Simulation summary

PBEsol on HSE06 geometries gives a complex of Ga-site Fe and the Ga vacancy in wurtzite gallium nitride (charge -3, spin 5/2, about C1 symmetry, nucleus: Ga with 4 N at 1.92 to 1.96 Å, 3.2 Å from the atom with the most spin, the higher in isotropic coupling's size of 2 such) a ⁶⁹Ga quadrupolar coupling constant C_Q of -8.44 MHz and a local spin population from Voronoi analysis of 0.014 electrons.